{"compound": "amorphous multicomponent oxide with In, Ga and Zn cations in a mole ratio of 4:1:1", "system": "O atom (neighbours Zn at 1.97 Å (which has 4 O), In at 2.10 Å (5 O), In at 2.10 Å (5 O), In at 2.38 Å (4 O); 2.32 Å from the defect) at an O vacancy holding two H (charge 0; as two H on metals; the missing O was bonded to 3 In; nearest metals In at 2.1 Å, In at 2.2 Å, In at 2.2 Å, In at 3.0 Å and In at 3.4 Å)", "method": "DFT (r2SCAN)", "remark": "not checked against measurements; a learned potential made the glass; with the core hole its sign may differ", "initial-state O 1s binding-energy shift (relative to its element's mean in the defect-free film) [eV]": 0.35, "initial-state O 1s binding-energy shift (relative to the same atom without the defect) [eV]": -0.26}
{"compound": "cobalt monosilicide", "space_group": "P2₁3, #198", "system": "B randomly substituted for Si, 3.1 per 100 lattice sites, or 6% of the Si sites, begun with parallel moments", "method": "LDA on PBEsol geometries", "density of states at the Fermi level [states/(eV atom)]": 0.45}
{"compound": "corundum (aluminium oxide)", "system": "Tc substituting for Al, net spin 2 μB at charge +2 and 3 μB at charge +1", "method": "hybrid DFT (HSE06)", "remark": "such energies were too low in their lab check", "vertical emission energy if radiative (electron capture at charge +2) [eV]": 5.88, "vertical photoionization energy (hole release from charge +2) [eV]": 2.23}
{"compound": "AlN (space group P63mc) doped with 3.0×10²¹ cm⁻³ Se (6.25% of the N sublattice)", "system": "periodic array of neutral dopants, at the undoped r2SCAN lattice, no spin-orbit coupling", "method": "HSE06 on r2SCAN geometries", "remark": "not checked against measurements; the structure may be peculiar to so small a cell; the conduction band edge is ill-defined", "shift on doping of the lowest level into which the conduction band edge splits (minority spin) [eV]": -0.608, "spectral weight of the lowest level into which the conduction band edge splits (minority spin) [%]": 46, "shift on doping of the second-lowest level into which the conduction band edge splits (minority spin) [eV]": 0.569, "spectral weight of the second-lowest level into which the conduction band edge splits (minority spin) [%]": 40}